isolated neutral Si–P atom pair, lowest-energy electronic solution found, vs. two non-interacting atoms / scalar-relativistic LDA (remark: not checked against measurements) / V(r = 0.9 Å) 81.24 eV / V(r = 1 Å) 54.60 eV / V(r = 1.1 Å) 36.16 eV / V(r = 1.2 Å) 22.73 eV / V(r = 1.3 Å) 12.97 eV / V(r = 1.4 Å) 6.120 eV
isolated neutral V–Zr atom pair, lowest-energy electronic solution found, vs. two non-interacting atoms / scalar-relativistic PBE0 (remark: not checked against measurements) / V(r = 1.2 Å) 38.28 eV / V(r = 1.3 Å) 21.89 eV / V(r = 1.4 Å) 11.73 eV / V(r = 1.5 Å) 5.540 eV / V(r = 1.6 Å) 1.720 eV / V(r = 1.8 Å) -1.309 eV
an isolated pair of neutral Nb and Ta atoms, lowest electronic state found, relative to the separate atoms / scalar-relativistic LDA (remark: not checked against measurements) / V(r = 0.8 Å) 588.9 eV / V(r = 0.9 Å) 348.4 eV / V(r = 1 Å) 206.8 eV
isolated neutral Te–Xe atom pair, lowest-energy electronic solution found, vs. two non-interacting atoms / scalar-relativistic LDA (remark: not checked against measurements) / V(r = 3.75 Å) -0.125 eV
isolated neutral O–Cr atom pair, lowest-energy electronic solution found, vs. two non-interacting atoms / scalar-relativistic PBE0 (remark: not checked against measurements) / V(r = 0.4 Å) 815.7 eV / V(r = 0.45 Å) 590.6 eV / V(r = 0.5 Å) 425.7 eV / V(r = 0.6 Å) 219.8 eV / V(r = 0.7 Å) 116.0 eV / V(r = 0.8 Å) 63.23 eV
an isolated pair of neutral He and Zn atoms, lowest electronic state found, relative to the separate atoms / scalar-relativistic PBE0 (remark: not checked against measurements) / V(r = 1.2 Å) 5.830 eV / V(r = 1.3 Å) 4.179 eV / V(r = 1.4 Å) 3.082 eV / V(r = 1.5 Å) 2.322 eV / V(r = 1.6 Å) 1.776 eV / V(r = 1.8 Å) 1.061 eV
isolated neutral Ge–Pd atom pair, lowest-energy electronic solution found, vs. two non-interacting atoms / scalar-relativistic Hartree-Fock (remark: not checked against measurements) / V(r = 0.3 Å) 9166.4 eV / V(r = 0.35 Å) 6118.2 eV / V(r = 0.4 Å) 4271.9 eV / V(r = 0.45 Å) 3091.0 eV / V(r = 0.5 Å) 2202.7 eV / V(r = 0.6 Å) 1167.8 eV
an isolated pair of neutral C and F atoms, lowest electronic state found, relative to the separate atoms / scalar-relativistic ωB97M-V (remark: not checked against measurements) / V(r = 0.05 Å) 11172.6 eV / V(r = 0.07 Å) 7154.7 eV / V(r = 0.1 Å) 4289.1 eV / V(r = 0.125 Å) 3019.3 eV / V(r = 0.15 Å) 2215.7 eV / V(r = 0.2 Å) 1303.4 eV
isolated neutral Te–Pb atom pair, lowest-energy electronic solution found, vs. two non-interacting atoms / scalar-relativistic LDA (remark: not checked against measurements; lacks spin-orbit coupling, which matters here) / V(r = 1.2 Å) 150.3 eV / V(r = 1.3 Å) 97.39 eV / V(r = 1.4 Å) 63.30 eV / V(r = 1.5 Å) 40.88 eV / V(r = 1.6 Å) 25.85 eV / V(r = 1.8 Å) 8.602 eV
isolated neutral Sb–Pt atom pair, lowest-energy electronic solution found, vs. two non-interacting atoms / scalar-relativistic PBE0 (remark: not checked against measurements) / V(r = 0.9 Å) 505.4 eV / V(r = 1 Å) 320.2 eV / V(r = 1.1 Å) 205.6 eV
isolated neutral Tc–Lu atom pair, lowest-energy electronic solution found, vs. two non-interacting atoms / scalar-relativistic MP2 (remark: not checked against measurements) / V(r = 0.9 Å) 339.8 eV / V(r = 1 Å) 198.9 eV / V(r = 1.1 Å) 117.0 eV / V(r = 1.2 Å) 68.37 eV / V(r = 2 Å) -3.145 eV
isolated neutral Ge–Hf atom pair, lowest-energy electronic solution found, vs. two non-interacting atoms / scalar-relativistic ωB97M-V (remark: not checked against measurements; lacks spin-orbit coupling, which matters here) / V(r = 1.6 Å) 11.17 eV / V(r = 1.8 Å) 3.176 eV / V(r = 2 Å) -0.428 eV / V(r = 2.2 Å) -1.762 eV
isolated neutral Pd–Bi atom pair, lowest-energy electronic solution found, vs. two non-interacting atoms / scalar-relativistic ωB97M-V (remark: not checked against measurements; lacks spin-orbit coupling, which matters here) / V(r = 2 Å) 2.156 eV / V(r = 2.2 Å) -0.224 eV / V(r = 2.4 Å) -1.068 eV
isolated neutral Te–Tl atom pair, lowest-energy electronic solution found, vs. two non-interacting atoms / scalar-relativistic LDA (remark: not checked against measurements) / V(r = 0.9 Å) 566.6 eV / V(r = 1 Å) 358.3 eV / V(r = 1.1 Å) 227.7 eV
isolated neutral Cu–Bi atom pair, lowest-energy electronic solution found, vs. two non-interacting atoms / scalar-relativistic ωB97M-V (remark: not checked against measurements) / V(r = 0.8 Å) 520.4 eV / V(r = 0.9 Å) 322.5 eV / V(r = 1 Å) 202.4 eV
isolated neutral Be–Sn atom pair, lowest-energy electronic solution found, vs. two non-interacting atoms / scalar-relativistic MP2 (remark: not checked against measurements) / V(r = 1.5 Å) 6.209 eV / V(r = 1.6 Å) 3.774 eV / V(r = 1.8 Å) 1.119 eV / V(r = 2 Å) -0.167 eV / V(r = 2.2 Å) -1.031 eV
an isolated pair of neutral Mn and Rh atoms, lowest electronic state found, relative to the separate atoms / scalar-relativistic CCSD(T) (remark: not checked against measurements) / V(r = 0.3 Å) 7366.1 eV / V(r = 0.35 Å) 4940.8 eV / V(r = 0.4 Å) 3443.2 eV / V(r = 0.45 Å) 2463.1 eV / V(r = 0.5 Å) 1809.5 eV / V(r = 0.6 Å) 999.2 eV
isolated neutral Y–Hg atom pair, lowest-energy electronic solution found, vs. two non-interacting atoms / scalar-relativistic Hartree-Fock (remark: not checked against measurements) / V(r = 0.8 Å) 700.8 eV / V(r = 0.9 Å) 429.1 eV / V(r = 1 Å) 268.9 eV / V(r = 1.1 Å) 173.1 eV / V(r = 1.2 Å) 114.1 eV / V(r = 1.3 Å) 76.70 eV
an isolated pair of neutral Ga and Cd atoms, lowest electronic state found, relative to the separate atoms / scalar-relativistic Hartree-Fock (remark: not checked against measurements) / V(r = 0.3 Å) 9227.4 eV / V(r = 0.35 Å) 6173.9 eV / V(r = 0.4 Å) 4323.4 eV / V(r = 0.45 Å) 3112.6 eV / V(r = 0.5 Å) 2214.6 eV / V(r = 0.6 Å) 1184.4 eV
isolated neutral F–Xe atom pair, lowest-energy electronic solution found, vs. two non-interacting atoms / scalar-relativistic ωB97M-V (remark: not checked against measurements) / V(r = 1.8 Å) 1.168 eV / V(r = 2 Å) 0.075 eV / V(r = 2.2 Å) -0.262 eV
isolated neutral Kr–Rb atom pair, lowest-energy electronic solution found, vs. two non-interacting atoms / scalar-relativistic r2SCAN (remark: not checked against measurements) / V(r = 1.3 Å) 68.71 eV / V(r = 1.4 Å) 50.39 eV / V(r = 1.5 Å) 37.15 eV / V(r = 1.6 Å) 27.32 eV / V(r = 1.8 Å) 14.82 eV / V(r = 2 Å) 7.964 eV
isolated neutral Sc–Tl atom pair, lowest-energy electronic solution found, vs. two non-interacting atoms / scalar-relativistic LDA (remark: not checked against measurements; lacks spin-orbit coupling, which matters here) / V(r = 1.6 Å) 16.15 eV / V(r = 1.8 Å) 6.627 eV / V(r = 2 Å) 2.112 eV / V(r = 2.2 Å) -0.119 eV / V(r = 2.4 Å) -1.293 eV / V(r = 2.6 Å) -1.796 eV
an isolated pair of neutral Ga and Tl atoms, lowest electronic state found, relative to the separate atoms / scalar-relativistic ωB97M-V (remark: not checked against measurements; lacks spin-orbit coupling, which matters here) / V(r = 1.8 Å) 5.516 eV / V(r = 2 Å) 1.658 eV / V(r = 2.2 Å) -0.016 eV / V(r = 2.4 Å) -0.680 eV
isolated neutral Kr–Tl atom pair, lowest-energy electronic solution found, vs. two non-interacting atoms / scalar-relativistic LDA (remark: not checked against measurements; lacks spin-orbit coupling, which matters here) / V(r = 1.8 Å) 11.69 eV / V(r = 2 Å) 5.657 eV / V(r = 2.2 Å) 2.657 eV / V(r = 2.4 Å) 1.155 eV / V(r = 2.6 Å) 0.416 eV / V(r = 2.8 Å) 0.071 eV
an isolated pair of neutral Cl and Os atoms, lowest electronic state found, relative to the separate atoms / scalar-relativistic PBE0 (remark: not checked against measurements; lacks spin-orbit coupling, which matters here) / V(r = 1.6 Å) 4.125 eV / V(r = 1.8 Å) -1.406 eV / V(r = 2 Å) -3.205 eV
isolated neutral Sb–Tl atom pair, lowest-energy electronic solution found, vs. two non-interacting atoms / scalar-relativistic PBE0 (remark: not checked against measurements) / V(r = 0.9 Å) 559.7 eV / V(r = 1 Å) 356.0 eV / V(r = 1.1 Å) 226.9 eV
an isolated pair of neutral P and Co atoms, lowest electronic state found, relative to the separate atoms / scalar-relativistic Hartree-Fock (remark: not checked against measurements) / V(r = 1.1 Å) 38.62 eV / V(r = 1.2 Å) 25.57 eV / V(r = 1.3 Å) 17.37 eV / V(r = 1.4 Å) 12.05 eV / V(r = 1.5 Å) 8.550 eV / V(r = 1.6 Å) 5.895 eV
isolated neutral Kr–Hf atom pair, lowest-energy electronic solution found, vs. two non-interacting atoms / scalar-relativistic ωB97M-V (remark: not checked against measurements; lacks spin-orbit coupling, which matters here) / V(r = 3 Å) 0.227 eV / V(r = 3.25 Å) 0.126 eV / V(r = 3.5 Å) 0.058 eV
isolated neutral Be–Al atom pair, lowest-energy electronic solution found, vs. two non-interacting atoms / scalar-relativistic CCSD(T) (remark: not checked against measurements) / V(r = 1.2 Å) 12.35 eV / V(r = 1.3 Å) 8.936 eV / V(r = 1.4 Å) 6.315 eV / V(r = 1.5 Å) 4.352 eV / V(r = 1.6 Å) 2.933 eV / V(r = 1.8 Å) 1.246 eV
isolated neutral Mn–Zn atom pair, lowest-energy electronic solution found, vs. two non-interacting atoms / scalar-relativistic ωB97M-V (remark: not checked against measurements) / V(r = 2 Å) 2.410 eV / V(r = 2.2 Å) 1.256 eV / V(r = 2.4 Å) 0.635 eV / V(r = 2.6 Å) 0.302 eV / V(r = 2.8 Å) 0.126 eV
isolated neutral P–Rb atom pair, lowest-energy electronic solution found, vs. two non-interacting atoms / scalar-relativistic MP2 (remark: not checked against measurements) / V(r = 1.8 Å) 5.164 eV / V(r = 2 Å) 2.627 eV / V(r = 2.2 Å) 1.426 eV / V(r = 2.4 Å) 0.249 eV / V(r = 2.6 Å) -0.397 eV
an isolated pair of neutral Ni and Cs atoms, lowest electronic state found, relative to the separate atoms / scalar-relativistic CCSD(T) (remark: not checked against measurements) / V(r = 1.1 Å) 96.18 eV / V(r = 1.2 Å) 60.05 eV / V(r = 1.3 Å) 37.71 eV / V(r = 1.4 Å) 23.54 eV / V(r = 1.5 Å) 14.43 eV / V(r = 1.6 Å) 8.569 eV